Computed values

- Y-doped m-ZrO2 (P21/c), 6.25 cat% Y, with 1.56% compensating O vacancies, coherent with the (001) plane of the polar phase at -1% biaxial strain, in its own most stable orientation, one SQS supercell (Zr30Y2O63): r²SCAN+rVV10 mean Bader charge of Y 2.24 e, mean Bader charge of Zr 2.67 e, mean Bader charge of O -1.34 e
- clean (0001) surface of β-Si3N4, surface N atom (bonded to 2 Si, and to Ga of the adsorbate; 0.4 Å below the adsorbate-free surface's top heavy atom; one of 3 alike) beside reacted GaMe3 (split into Ga (on N) and 3 × CH3 (on Si)), surface concentration Γ = 0.67 nm⁻²: PBEsol ΔSCF on r²SCAN+rVV10 geometries (remark: its lab check passed, but had no case like this; the surface is metastable, as it has a lower form; other products may be lower) core-level N 1s binding energy (from the vacuum level of the adsorbate-free surface, calibrated to one measured line) 402.80 eV, core-level N 1s binding-energy shift (relative to the substrate's own line) -0.01 eV
- polar orthorhombic (Pca21) Hf0.5Zr0.5O2 with Y on 12.5% of the cation sites and compensating vacancies on 3.12% of the O sites, stress-free, one quasi-random Hf14Zr14Y4O62 cell: DFT-HSE06 (remark: not checked against measurements) lattice constant a 5.262 Å, lattice constant b 5.084 Å, lattice constant c 5.131 Å
- reaction Ti(CH3)2Cp2* → Ti(CH3)Cp2* + CH3* on Al-terminated Al3Ti(110): r²SCAN+rVV10//rev-vdW-DF2 (remark: the same calculation in rev-vdW-DF2 missed its lab check; may include the slab's own magnetism; it probably has a faster way to split; an earlier saddle may be higher) activation barrier from the adsorbed reactant 0.10 eV, energy of the transition state relative to the gas-phase reactant -0.58 eV
- amorphous InGaZnO4 of low density (4.75 g/cm³), Zn atom (bonded to 5 O; to 4 O without the defect; 2.54 Å from the defect) at interstitial H (charge -1; as a hydroxyl; nearest metals Zn at 2.5 Å, Zn at 2.5 Å, Zn at 3.2 Å, Ga at 3.6 Å and In at 3.6 Å): LAK on r²SCAN geometries (remark: such values missed their lab check; a learned potential made the glass; metals trap two of the electrons, and in HSE06 such forms are almost never as stable as charge +1) quadrupole coupling C_Q of ⁶⁷Zn -9.8 MHz
- gaseous CH3C≡CH, name: propyne: r²SCAN-D4//ωB97X-D3(BJ) (remark: this method's mean absolute error is over its lab check's limit) vertical ionization energy 10.17 eV
- amorphous Al2O3 film surface with an areal OH density of 7.2/nm², (dimethylamino)trimethylsilane adsorbed, cell footprint 1.11 nm²: r²SCAN+rVV10 (remark: one patch of a glass that a learned potential made; the slab has a lower form) change in the cell's dipole moment on adsorption (positive if its positive end points outward) 0.49 e Å, zero-point correction to the adsorption energy 0.13 eV, harmonic entropy of adsorption (250 °C, 1 bar) -229 J/(mol K)
- H2 on clean Cu(111), molecularly adsorbed at 1.14 per nm²: r²SCAN+rVV10 (remark: at best metastable, as a reacted form is lower in r2SCAN+rVV10) deformation energy of the surface 0.00 eV, deformation energy of the adsorbate 0.00 eV, interaction energy of the deformed adsorbate and surface -0.04 eV, nonlocal dispersion term of the adsorption energy -0.04 eV, zero-point energy change on adsorption 0.02 eV, highest harmonic wavenumber of the adsorbate 4345 cm-1
- gas-phase dissociative electron attachment e⁻ + Co(allyl)(CO) → Co(allyl)⁻ + CO: ωB97M-V//ωB97X-D3(BJ) (remark: not checked against measurements; a ground state's spin is unsure) thermochemical threshold energy at 0 K 1.04 eV
- added oxygen atom in amorphous Ta36Si14N50, in one cell, at the most stable site, with nearby atoms Ta 2.10, Ta 2.12, Ta 2.13, N 2.36, Ta 2.42 Å away: DFT-r2SCAN (remark: a learned potential made the glass) vibrational frequency of O in the fixed host (lowest of three modes) 354 cm⁻¹, vibrational frequency of O in the fixed host (middle of three modes) 521 cm⁻¹, vibrational frequency of O in the fixed host (highest of three modes) 584 cm⁻¹
- gas-phase ligand-exchange reaction GeCl4 + Al(C2H5)3 → GeCl3CH2CH3 + Al(C2H5)2Cl: CCSD(T)//ωB97X-D3(BJ) (remark: not checked against measurements) reaction enthalpy at 298 K -142.4 kJ/mol
- amorphous ZrO2, reaction Zr-O + H2O → Zr-OH + H-O of one molecule with one Zr-O bond, at one 2.01 Å bond picked for a low transition state, with the attacked Zr bonded to 7 O, and the leaving O to 2 Zr at an angle of 150° to the bond: r²SCAN+rVV10 (remark: this method missed its lab check on reaction energies; a learned potential made the glass; other bonds change too; the search is unsure in glasses with a metal; the molecule falls apart with next to no barrier; the attacked bond doesn't fully break) reaction energy (from the free gas and the empty glass, negative if favourable) -0.72 eV
- diamond-cubic germanium in Fd-3m, No. 227, substitutional Os, net spin moment: 0 μB for charge 0, 1 μB for charge -1: HSE06 + one-dimensional multiphonon theory (remark: from an extrapolated curve; such values missed their lab check badly, and real capture can be far faster) direct multiphonon capture cross-section at 300 K (electron capture at charge 0) 2.3e-15 cm², direct multiphonon capture cross-section at 150 K (electron capture at charge 0) 2.1e-15 cm², direct multiphonon capture cross-section at 450 K (electron capture at charge 0) 2e-15 cm², direct multiphonon capture coefficient at 300 K (electron capture at charge 0) 5.8e-08 cm³/s, activation energy of the capture cross-section near 300 K (electron capture at charge 0) 0.00 eV
- (0001) face of bare cobalt, ordered monolayer of the sulfonic acid C18H38O3S (R-SO3H → RSO3* + ½ H2, R = octadecyl), grafting density 3.81 molecules/nm², 1 per simulation cell: optB88-vdW on rev-vdW-DF2 geometries (remark: not checked against measurements; noisy by about 0.05 eV) work function of the uncoated surface 5.24 eV
- amorphous In2O3, In atom (bonded to 5 O at 2.05 to 2.37 Å), defect-free, quenched sample 4: DFT-r2SCAN (remark: such values missed their lab check, which had only other elements; a learned potential made the glass) quadrupole coupling C_Q of ¹¹⁵In -325 MHz, field-gradient asymmetry η 0.68
- amorphous InGaZnO_x (In/Ga/Zn molar ratio 1/4/1), H atom (neighbours Ga at 1.67 Å (which has 4 O), Ga at 1.72 Å (4 O); nearest O at 2.49 and 2.55 Å) at an O vacancy holding two H (charge +2; as one H on metal and a hydroxyl; the missing O was bonded to 1 In and 2 Ga; nearest metals Ga at 1.6 Å, Ga at 2.0 Å, In at 2.6 Å, Ga at 3.2 Å and Ga at 3.3 Å): HSE06 on r²SCAN geometries (remark: such values missed their lab check, which had only other elements; a learned potential made the glass) quadrupole coupling C_Q of ²H 0.104 MHz, field-gradient asymmetry η 0.02
- rutile TiO2 with 2 Al for Ti and 1 O vacancy in 8 formula units, lowest arrangement found, stress-free, space group Cm, the ideal rutile cell's axes a ≤ b, single domain at 0 K and fixed strain: r²SCAN+rVV10 with PBEsol's Born charges and ε∞ (remark: this method missed its lab check; a lower form of the rutile cell exists; undoped rutile TiO2 comes out much too soft) mean static permittivity 42.0, static permittivity along a 29.4, static permittivity along b 29.4, static permittivity along c 67.2
- reaction H2O + Zr(OH)3(OSi(OH)3) → Si(OH)4 + Zr(OH)4 in aqueous solution, pure water as a continuum only, non-dissociated solutes at 1 mol/L: DLPNO-CCSD(T)/CBS//B3LYP-D4 plus ωB97M-V/SMD solvation (remark: checked against only a few measurements) Gibbs energy of reaction at 25 °C 15.8 kJ/mol
- C diffusion along the Σ3 (111)[1-10] symmetric tilt grain boundary in bcc Nb: RPBE (remark: the same calculation in r2SCAN missed its lab check; a lower structure of the clean boundary exists) segregation energy from its most stable site in bulk Nb (negative if bound) -0.49 eV
- gaseous MePO3H2⁺, doublet, cation of: methylphosphonic acid: ωB97X-D3(BJ) C-H bond length 1.092 Å, C-P distance 1.753 Å, shortest P-O bond length 1.550 Å, longest P-O bond length 1.593 Å, O-H bond length 0.970 Å
- Rh(CH3)F5(ads) on Rh(111): rev-vdW-DF2 (remark: some starts fell apart, so it may be short-lived) net Bader charge on the adsorbate -1.22 e, work function change on adsorption (one adsorbate per 1.01 nm²) 1.27 eV, highest harmonic wavenumber of the adsorbate 3085 cm-1
- hydroxylated (-111) face of monoclinic-phase HfO2 bearing 2.3 terminal and 2.3 bridging OH groups per square nanometer, surface O atom (bonded to H and Hf, and to Si of the adsorbate; 0.1 Å above the adsorbate-free surface's top heavy atom) beside intact adsorbed Si(OEt)4, surface concentration Γ = 0.76 nm⁻²: r²SCAN+rVV10 bond length O-H 0.96 Å, bond length O-Hf 2.10 Å, bond length O-Si (to the adsorbate) 1.85 Å
- gas-phase dissociative ionization e⁻ + MeCN → CMe⁺ + N + 2 e⁻, parent molecule: acetonitrile: PBE0-D3(BJ)//ωB97X-D3(BJ) thermochemical threshold energy at 0 K 17.76 eV
- monoclinic gallium oxide, Sc replacing Ga, octahedral Ga position, charge q = 0, defect density 1e20 cm⁻³: PBEsol (partly with r²SCAN force constants) + T-matrix and Boltzmann transport (remark: the same calculation in r2SCAN missed its lab check) mean phonon-defect scattering rate from the mass change alone (1.5 THz) 0.059 ns⁻¹, mean phonon-defect scattering rate from the mass change alone (2 THz) 0.22 ns⁻¹, mean phonon-defect scattering rate from the mass change alone (3 THz) 0.89 ns⁻¹, mean phonon-defect scattering rate from the mass change alone (4 THz) 6.9 ns⁻¹, mean phonon-defect scattering rate from the mass change alone (6 THz) 13 ns⁻¹